First-principles data

## α-cristobalite SiO2(101) with 4.9 single silanols per nm², Cl atom (in Cl2HMoO2; bonded to Mo; accepting an H bond from O; one of 2 alike) of the adsorbed product of the step O-MoOCl3* + H2O → O-MoOCl2(OH)* + HCl (earlier: MoOCl4 binds at O-H and loses Cl as HCl), coverage 0.61 per nm²
r²SCAN ΔSCF on r²SCAN+rVV10 geometries results
remark: not checked against measurements; the product may have lower forms
Cl 2p3/2 CLS vs. Mo-bonded Cl in gas-phase MoOCl₄: -1.39 eV
initial-state contribution to the Cl 2p3/2 core-level shift relative to Cl bonded to Mo in gas-phase MoOCl₄: -1.06 eV
final-state effect on the Cl 2p3/2 core-electron binding energy shift from Cl bonded to Mo in gaseous MoOCl₄: -0.33 eV